Q: What does DFT (r2SCAN) give for CaScIn [Pnma, No. 62]?
A: The interband ε2 (3 eV) is 7.3 and the interband ε2 (5 eV) is 5.7.

Q: What does DFT (r2SCAN) give for Zr2RhPd [Pmc21, No. 26]?
A: The interband ε2 (0.5 eV) is 71, the interband ε2 (0.75 eV) is 48, the interband ε2 (1 eV) is 34, the interband ε2 (1.25 eV) is 26, the interband ε2 (1.5 eV) is 24 and the interband ε2 (2 eV) is 20.

Task: estimate the DFT (r2SCAN) result for Ca2Cu3Zn [Fmmm, No. 69].
Answer: interband ε2 (3 eV) 6.4 and interband ε2 (5 eV) 2.9

Task: estimate the DFT (r2SCAN) result for BaZnGaGe2 [I-4m2, No. 119].
Answer: interband ε2 (3 eV) 19 and interband ε2 (5 eV) 6.8

Task: estimate the DFT (r2SCAN) result for Ba2Pd4In5 [Fmmm, No. 69].
Answer: interband ε2 (3 eV) 8.4 and interband ε2 (5 eV) 4.4

Task: estimate the DFT (r2SCAN) result for SrMg2 [Fd-3m, No. 227].
Answer: interband ε2 (3 eV) 7.2 and interband ε2 (5 eV) 2.0

Task: estimate the DFT (r2SCAN) result for La3Pt2Ge3 [Cmcm, No. 63].
Answer: interband ε2 (0.5 eV) 31, interband ε2 (0.75 eV) 38, interband ε2 (1 eV) 29, interband ε2 (1.25 eV) 21, interband ε2 (1.5 eV) 18 and interband ε2 (2 eV) 14

Task: estimate the DFT (r2SCAN) result for HfTaSi2As2 [P4mm, No. 99].
Answer: interband ε2 (3 eV) 25 and interband ε2 (5 eV) 16